DFT results

compound; case; functional; remark; result
Cl loss from SiClI2* to give SiI2* and Cl* on Si-terminated C49-TiSi2(021) (a axis shortest, b axis longest); -; r²SCAN+rVV10//rev-vdW-DF2; "not checked against measurements; the surface itself rearranges; an adsorbate has partly split"; reaction energy for separately adsorbed reactants and products -0.50 eV
amorphous SiO2 with 4.1×10¹⁴ OH/cm²; reaction CF3C2H4SH → C3H4F3S* + H* (by S-H scission, opening one of the surface's Si-O bonds), 1.45 nm² supercell; optB88-vdW//r²SCAN+rVV10; "not checked against measurements; one patch of a glass that a learned potential made; the slab has a lower form"; final-state energy with products adsorbed, relative to reactants at infinite separation -0.51 eV
the reaction Mo(CO)2* → Mo(CO)* + CO* on Mo(321) precovered with 10.8 N per nm²; 1.11 nm² cell; RPBE//rev-vdW-DF2; "this method puts whole depositions too far uphill; the surface itself rearranges; the layer rearranges into a higher form than its reference, and a lower one may exist; the layer rearranges into a lower form than its reference; the layer has a lower arrangement that the search missed; the search may have missed a lower arrangement of the layer"; reaction energy for separately adsorbed reactants and products -0.26 eV
Cu (111), bare; "reaction HfCl4 → HfCl3* + Cl* at a full inhibitor layer of diethyl sulfide (bound by Et2S → C4H9S* + ½ H2; 2.7 per nm²), 1.48 nm² supercell"; rev-vdW-DF2//r²SCAN+rVV10; "not checked against measurements; the inhibitors move aside, over an unknown barrier"; final-state energy with products adsorbed, relative to reactants at infinite separation -0.46 eV
amorphous Al2O3 with 7.2×10¹⁴ OH/cm²; "reaction [C6H5N]H* + Mo(NMe2)4 → [C6H5N]Mo(NMe2)3* + HNMe2 (Mo(NMe2)4 = tetrakis(dimethylamido)molybdenum) at a full inhibitor layer of aniline (bound by aniline + OH* → C6H6N* + H2O; 4.5 per nm²), less one molecule per cell,, 1.11 nm² supercell"; optB88-vdW//r²SCAN+rVV10; "not checked against measurements; one patch of a glass that a learned potential made; the separated products may be too high; the slab has a lower form"; ΔE, separated reactants → separated products 0.97 eV
the reaction SiCl2* → SiCl* + Cl* on Ru(0001) precovered with 15.7 Si per nm²; 1.02 nm² cell; RPBE//rev-vdW-DF2; "not checked against measurements; the layer is metastable"; reaction energy for separately adsorbed reactants and products -0.10 eV
hydroxylated m-ZrO2(-111) with 4.5 bridging OH/nm²; "reaction O-H* + HfCl4 → O-HfCl3* + HCl at a full inhibitor layer of acetylacetone (enol) (bound by Hacac + OH* → C5H7O2* + H2O; 3.0 per nm²), 1.33 nm² supercell"; optB88-vdW//r²SCAN+rVV10; not checked against measurements; ΔE, separated reactants → separated products -0.80 eV
W (110), bare; "reaction AlMe3 → AlMe2* + Me* (AlMe3 = trimethylaluminium) at a full inhibitor layer of butanethiol (bound by BuSH → C4H9* + S* + ½ H2; 2.7 per nm²), 1.48 nm² supercell"; r²SCAN+rVV10; "not checked against measurements; the inhibitors move aside, over an unknown barrier"; final-state energy with products adsorbed, relative to reactants at infinite separation -0.93 eV
H-covered Si(001)-(2×1) with unrebonded SB step edges, apart from the reacting sites; "reaction SiH2Cl* + H* → SiH2* + HCl(g) (elimination from an adsorbed fragment; the group's Cl leaves with the other site's H) at two neighbouring atoms of a step's edge (Si-SiH2Cl and Si-H), 4.73 nm² surface cell"; HSE06-D3(BJ)//r²SCAN+rVV10 with a ωB97M-V cluster correction; "not checked against measurements; the path's product lies well above the lowest"; "energy change of reaction, final state = separated products 3.65 eV; ΔE_rxn (adsorbed products, before desorption) 3.27 eV; desorption energy of the gaseous product 0.38 eV"
the reaction TaHBr4* + H* → TaBr4* + H2* on Al-terminated Al3Ta(110); -; optB88-vdW//rev-vdW-DF2; this method puts whole depositions too far uphill; reaction energy for separately adsorbed reactants and products -0.14 eV
C–C bond cleavage (C2* → 2 C*) on the Al-terminated (100) surface of RuAl; -; rev-vdW-DF2; not checked against measurements; reaction energy for separately adsorbed reactants and products 1.13 eV
the reaction CH2CH* → C2H2* + H* on Ir(211); -; r²SCAN+rVV10//rev-vdW-DF2; not checked against measurements; reaction energy for separately adsorbed reactants and products -0.59 eV
the reaction CH3C(O)CHC(CH2)O* → CH3C(O)CHCCH2* + O* on Si-terminated NiSi2(111); -; r²SCAN+rVV10//rev-vdW-DF2; not checked against measurements; reaction energy for separately adsorbed reactants and products 0.01 eV
conversion of Ta(CH3O)(NH)* to Ta(CH3OH)N* on N-terminated ε-TaN(10-11); -; RPBE//rev-vdW-DF2; this method puts whole depositions too far uphill; reaction energy for separately adsorbed reactants and products 1.49 eV
clean surface of amorphous InGaZnO4; "etch step (*Cl)(*O)2ZnCl → the surface without it + ZnCl2(g) (ZnCl2 leaving; once the site has reacted with 2 HCl), 1.16 nm² surface cell"; rev-vdW-DF2//r²SCAN+rVV10; "not checked against measurements; one patch of a glass that a learned potential made; other bonds change too"; ΔE_rxn including desorption of the products 1.41 eV
amorphous TiO2 with 4.1 OH per nm²; "reaction O-[C6H11]* + MoCl5 → O-MoCl4* + [C6H11]Cl at a full inhibitor layer of 3-hexyne (bound by hexyne + H* → C6H11*; 2.7 per nm²), 1.46 nm² cell"; HSE06-D3(BJ)//r²SCAN+rVV10; "not checked against measurements; one patch of a glass that a learned potential made; the separated products may be too high"; ΔE, separated reactants → separated products -0.99 eV